PBEsol+DMFT run on Cr2As (P4/nmm), Mo replacing Cr (Mo(Cr)) (9-fold site), 1-in-16 replacement finished: largest lasting moment of a d shell in the paramagnet = 3.627 μB, largest instantaneous moment of a d shell = 3.859 μB
AM05 run on SrMoF6 (I4/m) (remark: doubtful: it includes the strain energy of another functional's geometry) finished: formation energy = -3.05 eV/atom
PBEsol run on SnGeSe4 (Pc), neutral Ge self-interstitial (Ge(i)), calculated in a cell of 36 atoms finished: computed widest gap near the Fermi level = 0.890 eV, computed gap between filled and empty levels = 0.890 eV
optB88-vdW run on IrZnIn2 (P63/mmc), (0001) surface, 8.6 Å film (remark: doubtful: it includes the strain energy of another functional's geometry) finished: surface energy = 0.98 J/m2
r2SCAN+D3(BJ) run on TiVCl6 (C2/m), Cd replacing vanadium (Cd(V)), 1-in-4 replacement finished: substitution energy = 1.60 eV
optB86b-vdW run on Ta3Ru (P4/mmm) finished: density of states within about 0.4 eV of the Fermi level = 0.568 states/eV per atom
HSE06 run on ZnIr2Sn2 (P-3m1) finished: density of states within about 0.2 eV of the Fermi level = 0.295 states/eV per atom
PBEsol run on Y2Rh3Si (P63/mmc) finished: volume = 16.8 Å³/atom
OFR2 run on D88 Zr5Si3, Cr replacing Zr (Cr(Zr)) (8-fold site), 5% Cr substitution finished: density of states within about 0.4 eV of the Fermi level = 0.557 states/eV per atom
HSE06 run on Co2Ni3Pt5Cu6 (P1) (remark: doubtful: it includes the strain energy of another functional's geometry) finished: formation energy = -0.17 eV/atom
HSE06 run on Ga2AsSb (P21), (100) surface, 7.6 Å film (remark: doubtful: this k-mesh is coarse for a metal) finished: ionization potential = 4.44 eV
r²SCAN run on Ga2Al3PAs4(11-20) surface (R3m), 4.0 Å thin film finished: ionization potential = 5.82 eV
HSE06 run on Rb3CrO8 (I-42m), Mo replacing Cr (Mo(Cr)), 1-in-4 replacement finished: lattice constant a = 7.029 Å, lattice constant c = 8.002 Å, mean distance from the doped site to its 8 nearest neighbours = 2.003 Å, change in volume per atom = 1.313 %
PBEsol run on WPtAl (I-4m2) finished: density of states within about 0.4 eV of the Fermi level = 0.484 states/eV per atom
vdW-DF3-opt2 run on CsMg2Zn2As3 (P-4m2), neutral Cs vacancy, 32-atom cell, from the pure elements finished: formation energy = 2.92 eV
mBEEF run on AuAg2Sn (P4/mmm), neutral Au on the Ag site (Au(Ag)), calculated in a cell of 32 atoms finished: density of states within about 0.4 eV of the Fermi level = 0.296 states/eV per atom